First-principles data

GaMgPd (space group #107), neutral Mg-site vacancy, 27-site supercell, all Δμ = 0 relative to the elemental phases by PET-MAD-S 1.6 (machine-learned potential) → formation energy 0.97 eV
I6MnSbTl (space group #149) by DFT-PBEsol → net magnetic moment 0.56 μB per atom
L12 Ni3Pt by mBEEF → density of states within about 0.4 eV of the Fermi level 1.067 states/eV per atom, spin polarisation near the Fermi level -69.07 %, largest spin moment on one atom 0.887 μB
hexagonal NNi3(11-20) slab, t_film = 6.8 Å by PET-OMat-S (machine-learned potential) → surface energy 1.82 J/m²
Ga3Y4Zn(100) slab (space group #44), t_film = 4.0 Å by DFT-HSE06 → density of states within about 0.2 eV of the Fermi level 0.670 states/eV per atom
Cu3Au-type Pt3Ti, La atom occupying a Ti lattice site, on 1 of 8 sublattice sites by DFT-r2SCAN → density of states within about 0.4 eV of the Fermi level 0.457 states/eV per atom
Nb5V (space group #12), Mo atom occupying a Nb lattice site (site 3 of 3), on 1 of 20 sublattice sites by DFT-PBEsol → substitution energy -0.27 eV
ZrCd (space group P4/nmm) by HISS → density of states within about 0.2 eV of the Fermi level 0.585 states/eV per atom, mean Fermi velocity 4.699 10⁵ m/s
AgO6V2(100) slab (space group #2), t_film = 3.5 Å by DFT-PBEsol → work function 6.35 eV
SSb2Y3 (space group #164) by PET-OMat-S (machine-learned potential) → bulk modulus 66 GPa
ZrCo6Si6 (space group P6/mmm), (10-11) surface, 11.0 Å film by DFT-PBEsol → surface energy 2.32 J/m²
SnGeS2Se2 (space group Cm) by SevenNet-0+D3(BJ) (machine-learned potential) → volume 22.7 Å³ per atom
Cu2GaMnSe4 (space group #121), Ge atom occupying a Ga lattice site, on 1 of 4 sublattice sites by DFT-HSE06 → net spin moment of the cell 17 μB, largest spin moment on one atom 4.346 μB
Al4Pt4Sr3 (space group #121) by AM05 → density of states within about 0.4 eV of the Fermi level 0.441 states/eV per atom
C3Mo2Zr2 (space group #160), neutral Zr-site vacancy (6-fold site), 28-site supercell, all Δμ = 0 relative to the elemental phases by OFR2 (remark: doubtful: it includes the strain energy of another functional's geometry) → formation energy 4.57 eV
ordered Ga0.2Al0.8N(100) slab (space group #82), t_film = 13.9 Å by DFT-r2SCAN → surface energy 4.40 J/m²
CuGe2As3 (space group Cc), (010) surface, 5.9 Å film by PET-OMAD-S (machine-learned potential) → surface energy 0.62 J/m²
L12 CrPd3 (space group #221) by PBEsol+DMFT → largest lasting moment of a d shell in the paramagnet 4.423 μB, largest instantaneous moment of a d shell 4.499 μB
Na6FeS4 (space group P63mc) by DFT-r2SCAN (remark: doubtful: the run may have ended in a false, metastable or unconverged electronic or spin state) → density of states within about 0.4 eV of the Fermi level 0.254 states/eV per atom, spin polarisation near the Fermi level -99.99 %
MoTi4(110) slab (space group #87), t_film = 10.1 Å by SCAN+rVV10 → density of states within about 0.2 eV of the Fermi level 1.399 states/eV per atom
Co2Fe3Pd (space group #123) by DFT-r2SCAN → lattice constant a 2.798 Å, lattice constant c 9.369 Å, density 8.870 g/cm³, mean distance to the nearest neighbour 2.487 Å, shortest distance between two atoms 2.450 Å
NiO4U (space group #74), neutral O-site vacancy (next to 2 Ni and 1 U), periodic cell with 24 atoms by TM → calculated gap between filled and empty levels 0.000 eV
Ge3Hf3N8 (space group #5), Al atom occupying a Ge lattice site (site 1 of 2), on 1 of 6 sublattice sites by DFT-r2SCAN → net spin moment of the cell 1 μB, largest spin moment on one atom 0.168 μB
Ag3Al5 (space group #99), Ge atom occupying an Al lattice site (site 5 of 5), on 1 of 20 sublattice sites by DFT-r2SCAN → density of states within about 0.4 eV of the Fermi level 0.318 states/eV per atom
AuFe3O (space group #63), B atom occupying an O lattice site, on 1 of 6 sublattice sites by HISS → net spin moment of the cell 60.19 μB, largest spin moment on one atom 3.438 μB
Ba5Ga5Si (space group P-6m2), neutral Si-on-Ga antisite (4-fold site), 33-atom cell by DFT-PBEsol → density of states within about 0.4 eV of the Fermi level 0.421 states/eV per atom
FePd3(11-20) slab (space group #166), t_film = 5.4 Å by DFT-HSE06 (remark: doubtful: the cells may be in different spin or electronic states, so their differences needn't come from the stated change) → net magnetic moment 1.06 μB per atom
Ag3Cu(100) slab (space group #129), t_film = 5.7 Å by DFT-PBEsol → work function 4.40 eV
CsGdTe4(100) slab (space group #125), t_film = 6.8 Å by DFT-PBEsol → largest spin moment on one atom 6.969 μB
Ga3LaRu2 (space group #191), Si atom occupying a Ga lattice site, on 1 of 18 sublattice sites by DFT-PBEsol → substitution energy -0.37 eV
Ca5Ga(110) slab (space group #123), t_film = 5.3 Å by PET-MAD-S 1.6 (machine-learned potential) → surface energy 0.55 J/m²
ordered RbCl0.8I0.2(100) slab (space group #12), t_film = 6.8 Å by DFT-HSE06 → mean distance to the nearest neighbour 3.120 Å, distance between the film's outermost nuclei 5.320 Å, shortest distance between two atoms 3.035 Å